{"formula": "Hg2PbBi5 intermetallic", "sg": "Cm", "xc": "LDA", "electronic density of states near the Fermi level (within about 0.2 eV) [states/eV per atom]": 0.454}
{"formula": "SbScSeTe2", "sg": "R3m", "xc": "LDA", "electronic density of states near the Fermi level (within about 0.2 eV) [states/eV per atom]": 0.049}
{"formula": "Ru3PtGa4", "sg": "R-3m", "xc": "r²SCAN", "electronic density of states near the Fermi level (within about 0.2 eV) [states/eV per atom]": 0.275}
{"formula": "K2CuAuF6 (potassium copper gold fluoride)", "sg": "I4/mmm", "xc": "LDA", "electronic density of states near the Fermi level (within about 0.2 eV) [states/eV per atom]": 0.211}
{"formula": "Cu2GeS3", "sg": "Imm2", "case": "biaxially strained by +4.5% in the (100) plane, cell otherwise fixed", "xc": "GGA-PBEsol", "electronic density of states near the Fermi level (within about 0.2 eV) [states/eV per atom]": 0.116, "E(ε) − E(0) [meV per atom]": 39.58, "⟨σ∥⟩ (tension positive) [GPa]": 7.168}
{"formula": "Mn6Ga2C (manganese gallium carbide)", "sg": "Fm-3m", "xc": "optPBE-vdW", "electronic density of states near the Fermi level (within about 0.2 eV) [states/eV per atom]": 0.615, "spin polarisation in the vicinity of the Fermi level [%]": 16.07, "highest spin moment of any atom [μB]": 1.976}
{"formula": "NbCu7 intermetallic", "sg": "Fm-3m", "case": "biaxially strained by +1.6% in the (001) plane, cell otherwise fixed", "xc": "r²SCAN", "remark": "doubtful", "electronic density of states near the Fermi level (within about 0.2 eV) [states/eV per atom]": 0.451, "highest spin moment of any atom [μB]": 1.061}
{"formula": "cubic WC", "case": "lattice parameters set to TaC values", "xc": "GGA-PBEsol", "electronic density of states near the Fermi level (within about 0.2 eV) [states/eV per atom]": 0.566}
{"formula": "LaIrInGa4 intermetallic", "sg": "P4/mmm", "xc": "SG4", "electronic density of states near the Fermi level (within about 0.2 eV) [states/eV per atom]": 0.323}
{"formula": "VZnGa2", "sg": "I-4m2", "case": "+1.2% uniaxial strain along [001]", "xc": "r²SCAN", "electronic density of states near the Fermi level (within about 0.2 eV) [states/eV per atom]": 0.431, "⟨vF⟩ [10⁵ m/s]": 4.210, "E(ε) − E(0) [meV per atom]": 1.350, "uniaxial normal stress (compression negative) [GPa]": 2.494}
{"formula": "MnNi7 intermetallic", "sg": "Fm-3m", "case": "at 4 gigapascals", "xc": "HSEsol", "electronic density of states near the Fermi level (within about 0.2 eV) [states/eV per atom]": 0.415, "spin polarisation in the vicinity of the Fermi level [%]": -45.68, "highest spin moment of any atom [μB]": 3.821}
{"formula": "Nb6MgPd3 intermetallic", "sg": "Amm2", "xc": "GGA-PBEsol", "electronic density of states near the Fermi level (within about 0.2 eV) [states/eV per atom]": 0.793, "VRH shear modulus G [GPa]": 57.21, "E_VRH [GPa]": 154.3, "polycrystalline Poisson's ratio ν (Hill average)": 0.349, "polycrystalline longitudinal elastic wave velocity vl [km/s]": 5.239, "shear sound speed (polycrystalline) [km/s]": 2.526}
{"formula": "Sc4SnSe3 (scandium tin selenide)", "sg": "Cmmm", "case": "lattice parameters set to Sc4GeSe3 values", "xc": "MS2", "electronic density of states near the Fermi level (within about 0.2 eV) [states/eV per atom]": 0.410}
{"formula": "Ti2ZnGa intermetallic", "sg": "P4/mmm", "case": "+3.6% (001) biaxial strain", "xc": "rSCAN", "electronic density of states near the Fermi level (within about 0.2 eV) [states/eV per atom]": 0.788, "⟨vF⟩ [10⁵ m/s]": 2.573, "E(ε) − E(0) [meV per atom]": 11.90, "⟨σ∥⟩ (tension positive) [GPa]": 3.465}
{"formula": "In3Ag2Co2Sb3", "sg": "P3m1", "case": "-3.6% uniaxial strain along [1-100]", "xc": "HSEsol+SOC", "electronic density of states near the Fermi level (within about 0.2 eV) [states/eV per atom]": 0.356, "uniaxial normal stress (compression negative) [GPa]": -2.421}
{"formula": "Pt2Ge3 (platinum germanide)", "sg": "P6_3/mmc", "xc": "WC", "electronic density of states near the Fermi level (within about 0.2 eV) [states/eV per atom]": 0.377}
{"formula": "zinc-blende CoN", "xc": "GGA-PBEsol", "electronic density of states near the Fermi level (within about 0.2 eV) [states/eV per atom]": 0.705, "⟨vF⟩ [10⁵ m/s]": 5.068}
{"formula": "FeCo3Ni3 intermetallic", "sg": "I4mm", "xc": "SCAN+rVV10", "electronic density of states near the Fermi level (within about 0.2 eV) [states/eV per atom]": 0.697, "spin polarisation in the vicinity of the Fermi level [%]": -63.05, "highest spin moment of any atom [μB]": 2.800}
{"formula": "Ir5Al", "sg": "P4/mmm", "xc": "HSE06", "electronic density of states near the Fermi level (within about 0.2 eV) [states/eV per atom]": 0.450}
{"formula": "ZrNbGe2 (zirconium niobium germanide)", "sg": "P-6m2", "case": "at 5 gigapascals", "xc": "WC", "electronic density of states near the Fermi level (within about 0.2 eV) [states/eV per atom]": 0.531, "⟨vF⟩ [10⁵ m/s]": 5.102}
{"formula": "Hf2Ir5Mn intermetallic", "sg": "Amm2", "xc": "GGA-PBEsol", "electronic density of states near the Fermi level (within about 0.2 eV) [states/eV per atom]": 0.728, "spin polarisation in the vicinity of the Fermi level [%]": -4.74, "highest spin moment of any atom [μB]": 2.910}
{"formula": "RhPd8 intermetallic", "sg": "I4/mmm", "case": "+2.25% (001) biaxial strain", "xc": "SCAN", "electronic density of states near the Fermi level (within about 0.2 eV) [states/eV per atom]": 2.061}
{"formula": "Zr6N (zirconium nitride)", "sg": "P-31m", "case": "uniaxial strain ε = -0.5% along [11-20]", "xc": "r²SCAN", "electronic density of states near the Fermi level (within about 0.2 eV) [states/eV per atom]": 0.774, "E(ε) − E(0) [meV per atom]": 0.289, "uniaxial normal stress (compression negative) [GPa]": -0.781}
{"formula": "Ti3NiRh2 intermetallic", "sg": "P4/mmm", "xc": "GGA-PBEsol", "electronic density of states near the Fermi level (within about 0.2 eV) [states/eV per atom]": 1.268}
{"formula": "Hf4C3N", "sg": "Cmmm", "xc": "LDA (VWN)", "electronic density of states near the Fermi level (within about 0.2 eV) [states/eV per atom]": 0.173}
{"formula": "MgSc2Ir intermetallic", "sg": "P4/mmm", "case": "+0.5% (110) biaxial strain", "xc": "OFR2", "electronic density of states near the Fermi level (within about 0.2 eV) [states/eV per atom]": 0.573, "⟨vF⟩ [10⁵ m/s]": 4.049, "E(ε) − E(0) [meV per atom]": 0.218, "⟨σ∥⟩ (tension positive) [GPa]": 0.501}
{"formula": "CrPd2Ag intermetallic", "sg": "P4/mmm", "case": "at 16 gigapascals", "xc": "rVV10", "electronic density of states near the Fermi level (within about 0.2 eV) [states/eV per atom]": 0.745, "⟨vF⟩ [10⁵ m/s]": 3.219, "spin polarisation in the vicinity of the Fermi level [%]": 74.66, "highest spin moment of any atom [μB]": 3.179, "MAE per atom (> 0 for easy axis) [meV per atom]": 0.014, "MCA energy density (+ easy axis, − easy plane) [MJ/m³]": 0.154}
{"formula": "Zn4Cu3 intermetallic", "sg": "I4/mmm", "case": "uniaxial strain ε = +1.5% along [110]", "xc": "GGA-PBEsol", "electronic density of states near the Fermi level (within about 0.2 eV) [states/eV per atom]": 0.226, "E(ε) − E(0) [meV per atom]": 1.421, "uniaxial normal stress (compression negative) [GPa]": 2.408}
{"formula": "VFe8 intermetallic", "sg": "I4/mmm", "case": "-0.75% (001) biaxial strain", "xc": "r²SCAN", "remark": "doubtful", "electronic density of states near the Fermi level (within about 0.2 eV) [states/eV per atom]": 0.449, "spin polarisation in the vicinity of the Fermi level [%]": -20.80, "highest spin moment of any atom [μB]": 2.475}
{"formula": "Rh3PtCu4 intermetallic", "sg": "P2/m", "case": "at 4 gigapascals", "xc": "GGA-PBEsol", "electronic density of states near the Fermi level (within about 0.2 eV) [states/eV per atom]": 0.868}
{"formula": "Y3Sc3C2", "sg": "C2", "xc": "r²SCAN+SOC", "electronic density of states near the Fermi level (within about 0.2 eV) [states/eV per atom]": 1.082}
{"formula": "RhCu5 intermetallic", "sg": "Amm2", "xc": "LDA (VWN)", "electronic density of states near the Fermi level (within about 0.2 eV) [states/eV per atom]": 0.614}